{"compound": "alpha-AlF3", "space_group": "R-3c", "system": "Mg on Al's site", "method": "r2SCAN meta-GGA", "distance from the Mg atom to its nearest neighbour, F (charge 0) [Å]": 1.83, "displacement of the Mg atom from the lattice site (charge 0) [Å]": 0.24}